{"compound": "Ag2CuFeO4", "space_group": "P2/m, no. 10", "system": "gap: own, wavelength: 248, period: 100, width: 30, height: 150", "method": "r²SCAN+U, with independent particles", "n_film(248 nm)": 1.96, "k_film(248 nm)": 2.01}
{"compound": "Ti2Bi", "space_group": "I4/mmm, no. 139", "system": "gap: HSE06, wavelength: 248, period: 100, width: 30, height: 150", "method": "PBEsol, with independent particles", "n_film(248 nm)": 2.25, "k_film(248 nm)": 2.67}